MACE-MPA-0 (machine-learned potential) gives AlAsInSb (space group R3m) a volume of 29.3 Å³ per atom.